Simulation summary

yttrium oxide fluoride (P4/n, tetragonal), temperature: 300 by Boltzmann equation in PET-MAD, on a structure that the potential relaxed and DFT didn't => coherence fraction κ_C/κ_L at 300 K (MLIP, BTE) 14.85 %, 4ph share of the total scattering rate of heat-carrying phonons at 300 K (phonon BTE with an ML potential) 4.8 %, phonon MFP at 50% of cumulative κ_L at 300 K from the Boltzmann transport equation with an MLIP 28.3 nm, phonon thermal conductivity along a at 300 K from the BTE with MLIP force constants 3.87 W m⁻¹ K⁻¹, bb component of the lattice thermal conductivity tensor at 300 K (BTE with MLIP force constants) 3.87 W m⁻¹ K⁻¹, lattice thermal conductivity κ_L in the c direction at 300 K from the phonon BTE with a machine learning interatomic potential 5.33 W m⁻¹ K⁻¹
FeMgO2 (R-3m, rhombohedral), temperature: 300, grain: 20 by Boltzmann equation in PET-OMat, on a structure that the potential relaxed and DFT didn't => coherence fraction κ_C/κ_L at 300 K (MLIP, BTE) 9.21 %, 4ph share of the total scattering rate of heat-carrying phonons at 300 K (phonon BTE with an ML potential) 6.8 %, phonon MFP at 50% of cumulative κ_L at 300 K from the Boltzmann transport equation with an MLIP 3.7 nm, phonon thermal conductivity along a at 300 K from the BTE with MLIP force constants 8.27 W m⁻¹ K⁻¹, bb component of the lattice thermal conductivity tensor at 300 K (BTE with MLIP force constants) 8.27 W m⁻¹ K⁻¹, lattice thermal conductivity κ_L in the c direction at 300 K from the phonon BTE with a machine learning interatomic potential 5.74 W m⁻¹ K⁻¹
K2Mg4GeAs2 (I4/mmm), temperature: 300 by Boltzmann equation in PET-MAD, on a structure that the potential relaxed and DFT didn't => coherence fraction κ_C/κ_L at 300 K (MLIP, BTE) 4.42 %, 4ph share of the total scattering rate of heat-carrying phonons at 300 K (phonon BTE with an ML potential) 11.3 %, phonon MFP at 50% of cumulative κ_L at 300 K from the Boltzmann transport equation with an MLIP 19.3 nm, phonon thermal conductivity along a at 300 K from the BTE with MLIP force constants 5.80 W m⁻¹ K⁻¹, bb component of the lattice thermal conductivity tensor at 300 K (BTE with MLIP force constants) 5.80 W m⁻¹ K⁻¹, lattice thermal conductivity κ_L in the c direction at 300 K from the phonon BTE with a machine learning interatomic potential 1.64 W m⁻¹ K⁻¹
Cs3Cu4Ge4Se12Tl (P4cc, tetragonal), temperature: 300 by Boltzmann equation in PET-MAD, on a structure that the potential relaxed and DFT didn't => coherence fraction κ_C/κ_L at 300 K (MLIP, BTE) 60.01 %, 4ph share of the total scattering rate of heat-carrying phonons at 300 K (phonon BTE with an ML potential) 15.3 %, phonon MFP at 50% of cumulative κ_L at 300 K from the Boltzmann transport equation with an MLIP 1.7 nm, phonon thermal conductivity along a at 300 K from the BTE with MLIP force constants 0.19 W m⁻¹ K⁻¹, bb component of the lattice thermal conductivity tensor at 300 K (BTE with MLIP force constants) 0.19 W m⁻¹ K⁻¹, lattice thermal conductivity κ_L in the c direction at 300 K from the phonon BTE with a machine learning interatomic potential 0.58 W m⁻¹ K⁻¹
strontium tellurite (C2/m, monoclinic), temperature: 300 by Boltzmann equation in PET-MAD, on a structure that the potential relaxed and DFT didn't => coherence fraction κ_C/κ_L at 300 K (MLIP, BTE) 36.57 %, 4ph share of the total scattering rate of heat-carrying phonons at 300 K (phonon BTE with an ML potential) 12.0 %, phonon MFP at 50% of cumulative κ_L at 300 K from the Boltzmann transport equation with an MLIP 25.7 nm, phonon thermal conductivity along a at 300 K from the BTE with MLIP force constants 1.16 W m⁻¹ K⁻¹, bb component of the lattice thermal conductivity tensor at 300 K (BTE with MLIP force constants) 0.88 W m⁻¹ K⁻¹, lattice thermal conductivity κ_L in the c direction at 300 K from the phonon BTE with a machine learning interatomic potential 0.77 W m⁻¹ K⁻¹
Cu2Ge2O7Pb (Cmcm, orthorhombic), temperature: 300 by Boltzmann equation in PET-OMat, on a structure that the potential relaxed and DFT didn't => coherence fraction κ_C/κ_L at 300 K (MLIP, BTE) 19.08 %, 4ph share of the total scattering rate of heat-carrying phonons at 300 K (phonon BTE with an ML potential) 18.0 %, phonon MFP at 50% of cumulative κ_L at 300 K from the Boltzmann transport equation with an MLIP 10.8 nm, phonon thermal conductivity along a at 300 K from the BTE with MLIP force constants 2.19 W m⁻¹ K⁻¹, bb component of the lattice thermal conductivity tensor at 300 K (BTE with MLIP force constants) 1.34 W m⁻¹ K⁻¹, lattice thermal conductivity κ_L in the c direction at 300 K from the phonon BTE with a machine learning interatomic potential 2.06 W m⁻¹ K⁻¹
yttrium(III) oxide (R-3c, rhombohedral), temperature: 300 by Boltzmann equation in PET-MAD, on a structure that the potential relaxed and DFT didn't => coherence fraction κ_C/κ_L at 300 K (MLIP, BTE) 2.37 %, 4ph share of the total scattering rate of heat-carrying phonons at 300 K (phonon BTE with an ML potential) 3.5 %, phonon MFP at 50% of cumulative κ_L at 300 K from the Boltzmann transport equation with an MLIP 86.7 nm, phonon thermal conductivity along a at 300 K from the BTE with MLIP force constants 13.90 W m⁻¹ K⁻¹, bb component of the lattice thermal conductivity tensor at 300 K (BTE with MLIP force constants) 13.90 W m⁻¹ K⁻¹, lattice thermal conductivity κ_L in the c direction at 300 K from the phonon BTE with a machine learning interatomic potential 13.69 W m⁻¹ K⁻¹ [observed: Y2O3 (Ia-3): thermal conductivity 13 W/(m K) (ceramic, 298 K, laser flash); Y2O3 (cubic, Ia-3): thermal conductivity 13.5 W/(m K) (single crystal, 300 K)]
germanium ditelluride (P2_1/c, monoclinic), temperature: 300 by Boltzmann equation in PET-MAD, on a structure that the potential relaxed and DFT didn't => coherence fraction κ_C/κ_L at 300 K (MLIP, BTE) 21.68 %, 4ph share of the total scattering rate of heat-carrying phonons at 300 K (phonon BTE with an ML potential) 10.9 %, phonon MFP at 50% of cumulative κ_L at 300 K from the Boltzmann transport equation with an MLIP 13.2 nm, phonon thermal conductivity along a at 300 K from the BTE with MLIP force constants 0.56 W m⁻¹ K⁻¹, bb component of the lattice thermal conductivity tensor at 300 K (BTE with MLIP force constants) 0.32 W m⁻¹ K⁻¹, lattice thermal conductivity κ_L in the c direction at 300 K from the phonon BTE with a machine learning interatomic potential 0.50 W m⁻¹ K⁻¹
sodium cuprate(III) (C2/m, monoclinic), temperature: 300 by Boltzmann equation in PET-MAD, on a structure that the potential relaxed and DFT didn't => coherence fraction κ_C/κ_L at 300 K (MLIP, BTE) 1.54 %, 4ph share of the total scattering rate of heat-carrying phonons at 300 K (phonon BTE with an ML potential) 13.7 %, phonon MFP at 50% of cumulative κ_L at 300 K from the Boltzmann transport equation with an MLIP 25.8 nm, phonon thermal conductivity along a at 300 K from the BTE with MLIP force constants 5.90 W m⁻¹ K⁻¹, bb component of the lattice thermal conductivity tensor at 300 K (BTE with MLIP force constants) 35.06 W m⁻¹ K⁻¹, lattice thermal conductivity κ_L in the c direction at 300 K from the phonon BTE with a machine learning interatomic potential 7.74 W m⁻¹ K⁻¹
vacancy-ordered double perovskite Cs2SnCl6 (Fm-3m), temperature: 300 by Boltzmann equation in PET-MAD, on a structure that the potential relaxed and DFT didn't => coherence fraction κ_C/κ_L at 300 K (MLIP, BTE) 20.14 %, 4ph share of the total scattering rate of heat-carrying phonons at 300 K (phonon BTE with an ML potential) 26.2 %, phonon MFP at 50% of cumulative κ_L at 300 K from the Boltzmann transport equation with an MLIP 7.0 nm, phonon thermal conductivity along a at 300 K from the BTE with MLIP force constants 0.48 W m⁻¹ K⁻¹, bb component of the lattice thermal conductivity tensor at 300 K (BTE with MLIP force constants) 0.48 W m⁻¹ K⁻¹, lattice thermal conductivity κ_L in the c direction at 300 K from the phonon BTE with a machine learning interatomic potential 0.48 W m⁻¹ K⁻¹
BeNd2O5Sr (I4/mcm, tetragonal), temperature: 300 by Boltzmann equation in PET-OMat, on a structure that the potential relaxed and DFT didn't => coherence fraction κ_C/κ_L at 300 K (MLIP, BTE) 18.85 %, 4ph share of the total scattering rate of heat-carrying phonons at 300 K (phonon BTE with an ML potential) 18.2 %, phonon MFP at 50% of cumulative κ_L at 300 K from the Boltzmann transport equation with an MLIP 4.3 nm, phonon thermal conductivity along a at 300 K from the BTE with MLIP force constants 2.70 W m⁻¹ K⁻¹, bb component of the lattice thermal conductivity tensor at 300 K (BTE with MLIP force constants) 2.70 W m⁻¹ K⁻¹, lattice thermal conductivity κ_L in the c direction at 300 K from the phonon BTE with a machine learning interatomic potential 3.05 W m⁻¹ K⁻¹
BiLa2Sb (P4/mmm, tetragonal), temperature: 300 by Boltzmann equation in PET-MAD, on a structure that the potential relaxed and DFT didn't => coherence fraction κ_C/κ_L at 300 K (MLIP, BTE) 0.86 %, 4ph share of the total scattering rate of heat-carrying phonons at 300 K (phonon BTE with an ML potential) 26.5 %, phonon MFP at 50% of cumulative κ_L at 300 K from the Boltzmann transport equation with an MLIP 33.5 nm, phonon thermal conductivity along a at 300 K from the BTE with MLIP force constants 7.61 W m⁻¹ K⁻¹, bb component of the lattice thermal conductivity tensor at 300 K (BTE with MLIP force constants) 7.61 W m⁻¹ K⁻¹, lattice thermal conductivity κ_L in the c direction at 300 K from the phonon BTE with a machine learning interatomic potential 6.46 W m⁻¹ K⁻¹